DFT results

At the ωB97M-V//ωB97X-D3(BJ) level, gaseous Co(CO)2(NO) (name: dicarbonyl(nitrosyl)cobalt) (remark: spin-contaminated) shows a contribution of cobalt 3d atomic orbitals to the molecular orbital that loses an electron on vertical ionization of 54 %, a contribution of nitrogen 2p atomic orbitals to the molecular orbital that loses an electron on vertical ionization of 19 %, a contribution of oxygen 2p atomic orbitals to the molecular orbital that loses an electron on vertical ionization of 16 %, a contribution of carbon 2p atomic orbitals to the molecular orbital that loses an electron on vertical ionization of 6 % and a root-mean-square orbital radius r_rms of the electron removed by vertical ionization of 1.5 Å.